First-principles data

[r²SCAN] O on the N site of a two-Si-coordinated N dangling bond near the interface of Si3N4 on the polar surfaces of Al0.25Ga0.75N, 1.8 Å into the amorphous Si3N4 from interface 2, the N face, (000-1), of Al0.25Ga0.75N against Si3N4 (remark: one site in one model; not checked against measurements): passivation reaction energy (negative if exothermic) exchanging atoms with O2 molecules and N2 molecules at a Fermi level at mid-gap of Al0.25Ga0.75N = -4.15 eV